Computed values

r2SCAN+rVV10 gives C12H11BNF3 (P1, #1) an average volume per atom of 9.7 Å³ per atom.
r2SCAN predicts that KCu4Se3 (P4/mmm, #123) has an average volume per atom of 19.4 Å³ per atom.